formula  space group  theory  remark  result
Nb2Cr3Ga  R-3m  r2SCAN meta-GGA  -  elastic tensor component C11 352 GPa; elastic tensor component C12 194 GPa; elastic tensor component C13 126 GPa; elastic tensor component C33 392 GPa; elastic tensor component C44 98.8 GPa; elastic tensor component C14 7.6 GPa
Tl2Nb6VCl18  R-3  r²SCAN+U  -  elastic tensor component C15 -3.5 GPa
YScIn2O6  R3  r2SCAN meta-GGA  -  elastic tensor component C15 -6.5 GPa
Ba2MnTe3  Cmcm  r²SCAN+rVV10  elastically unstable  elastic tensor component C11 57.3 GPa; elastic tensor component C12 22.2 GPa; elastic tensor component C13 10.2 GPa; elastic tensor component C22 32.3 GPa; elastic tensor component C23 15.3 GPa; elastic tensor component C33 37.6 GPa
Cu2FeO4  Imma  r²SCAN+U  -  elastic tensor component C44 71.6 GPa; elastic tensor component C55 67.3 GPa; elastic tensor component C66 65.2 GPa
Nb3Te4  P6_3/m  r²SCAN+rVV10  -  elastic tensor component C11 99.0 GPa; elastic tensor component C12 37.5 GPa; elastic tensor component C13 49.1 GPa; elastic tensor component C33 140 GPa; elastic tensor component C44 58.5 GPa
beta-Sr2SiO4  -  r2SCAN meta-GGA  -  elastic tensor component C11 147 GPa; elastic tensor component C12 51.7 GPa; elastic tensor component C13 57.7 GPa; elastic tensor component C22 198 GPa; elastic tensor component C23 54.8 GPa; elastic tensor component C33 159 GPa
FeCo5Al6  Cmmm  r2SCAN meta-GGA  -  elastic tensor component C44 164 GPa; elastic tensor component C55 164 GPa; elastic tensor component C66 124 GPa
C12H10Cl2HgN4O2  P2/c  r²SCAN+rVV10  -  elastic tensor component C44 11.3 GPa; elastic tensor component C55 13.4 GPa; elastic tensor component C66 6.1 GPa; elastic tensor component C15 12.2 GPa; elastic tensor component C25 -3.3 GPa; elastic tensor component C35 5.3 GPa
CrPd2Si3  Pmc2_1  r2SCAN meta-GGA  -  elastic tensor component C44 60.4 GPa; elastic tensor component C55 112 GPa; elastic tensor component C66 125 GPa
Mg3SeS2  Cc  r2SCAN meta-GGA  -  elastic tensor component C46 -9.0 GPa
SrSiF6  Fm-3m  r2SCAN meta-GGA  -  elastic tensor component C11 152 GPa; elastic tensor component C12 11.5 GPa; elastic tensor component C44 7.5 GPa
Bi2Sn2Te2S3  P-3m1  r²SCAN+rVV10  -  elastic tensor component C11 85.6 GPa; elastic tensor component C12 23.0 GPa; elastic tensor component C13 22.8 GPa; elastic tensor component C33 43.0 GPa; elastic tensor component C44 20.2 GPa; elastic tensor component C14 -9.5 GPa
ordered W0.25Mo0.75Te0.5S1.5  P-6m2  r²SCAN+rVV10  -  elastic tensor component C11 204 GPa; elastic tensor component C12 61.7 GPa; elastic tensor component C13 11.0 GPa; elastic tensor component C33 49.6 GPa; elastic tensor component C44 15.3 GPa
Mg2Ag3Zn4  C2/m  r2SCAN meta-GGA  -  elastic tensor component C11 148 GPa; elastic tensor component C12 57.3 GPa; elastic tensor component C13 46.1 GPa; elastic tensor component C22 105 GPa; elastic tensor component C23 78.5 GPa; elastic tensor component C33 123 GPa
C9H18N4O6  P1  r²SCAN+rVV10  -  elastic tensor component C24 2.8 GPa; elastic tensor component C25 1.3 GPa; elastic tensor component C26 -3.9 GPa; elastic tensor component C34 0.5 GPa; elastic tensor component C35 0.9 GPa; elastic tensor component C36 -4.8 GPa
EuAuIn4  Cmcm  r2SCAN meta-GGA  -  elastic tensor component C11 93.5 GPa; elastic tensor component C12 32.0 GPa; elastic tensor component C13 50.7 GPa; elastic tensor component C22 105 GPa; elastic tensor component C23 32.4 GPa; elastic tensor component C33 77.6 GPa
Zr6BI12  R-3  r²SCAN+rVV10  -  elastic tensor component C15 0.2 GPa
CoPO3F·3H2O  P-1  r²SCAN+U+rVV10  -  elastic tensor component C24 5.1 GPa; elastic tensor component C25 -8.6 GPa; elastic tensor component C26 -9.3 GPa; elastic tensor component C34 -2.3 GPa; elastic tensor component C35 2.2 GPa; elastic tensor component C36 -3.3 GPa
Sr2ScRuO6  C2/m  r2SCAN meta-GGA  -  elastic tensor component C44 39.4 GPa; elastic tensor component C55 103 GPa; elastic tensor component C66 47.9 GPa; elastic tensor component C15 7.0 GPa; elastic tensor component C25 -21.1 GPa; elastic tensor component C35 -5.7 GPa
MgCrSF5  P1  r²SCAN+U  -  elastic tensor component C11 15.3 GPa; elastic tensor component C12 9.8 GPa; elastic tensor component C13 16.2 GPa; elastic tensor component C22 32.3 GPa; elastic tensor component C23 18.3 GPa; elastic tensor component C33 31.5 GPa
La4PdPTe2  P2/m  r²SCAN+rVV10  -  elastic tensor component C46 8.9 GPa
ZrMnSi2  Immm  r2SCAN meta-GGA  -  elastic tensor component C44 125 GPa; elastic tensor component C55 102 GPa; elastic tensor component C66 105 GPa
YCrOTe2  C2/m  r2SCAN meta-GGA  -  elastic tensor component C11 133 GPa; elastic tensor component C12 42.3 GPa; elastic tensor component C13 44.0 GPa; elastic tensor component C22 141 GPa; elastic tensor component C23 47.8 GPa; elastic tensor component C33 82.4 GPa
Bi2ZnCoO6  R3  r²SCAN+U  -  elastic tensor component C15 5.9 GPa
Pd3In  Pm-3m  r2SCAN meta-GGA  -  elastic tensor component C11 182 GPa; elastic tensor component C12 150 GPa; elastic tensor component C44 69.3 GPa
Rb2AgIrCl6  Fm-3m  r²SCAN+rVV10  -  elastic tensor component C11 70.2 GPa; elastic tensor component C12 25.7 GPa; elastic tensor component C44 12.9 GPa
RbAgCu2Cl4  I222  r²SCAN+rVV10  -  elastic tensor component C44 5.5 GPa; elastic tensor component C55 5.6 GPa; elastic tensor component C66 10.2 GPa
DyTiO3Cl  C2/m  r2SCAN meta-GGA  -  elastic tensor component C11 187 GPa; elastic tensor component C12 86.3 GPa; elastic tensor component C13 67.7 GPa; elastic tensor component C22 216 GPa; elastic tensor component C23 59.7 GPa; elastic tensor component C33 135 GPa
BaSrMgAsP  Cmc21  r²SCAN+rVV10  -  elastic tensor component C44 23.9 GPa; elastic tensor component C55 35.5 GPa; elastic tensor component C66 37.8 GPa
Y4Rh3Zn  Pmmm  r2SCAN meta-GGA  -  elastic tensor component C44 46.2 GPa; elastic tensor component C55 39.6 GPa; elastic tensor component C66 42.3 GPa
La3Ag4Au2  C2/m  r2SCAN meta-GGA  -  elastic tensor component C44 16.7 GPa; elastic tensor component C55 18.7 GPa; elastic tensor component C66 15.9 GPa; elastic tensor component C15 -13.4 GPa; elastic tensor component C25 -22.2 GPa; elastic tensor component C35 -14.0 GPa